Calculated properties

Q: What does GGA-PBEsol give for the Ti₃CN₂(10-10) surface (P-3m1, trigonal) (7.9-Å-thick slab)?
A: The work function is 4.0 eV.

Task: estimate the PET-OMat-S (machine-learned potential) result for a neutral Pd interstitial in PdAs2 (Pa-3) (24-atom cell, As-rich).
Answer: defect formation enthalpy ΔHf 2.5 eV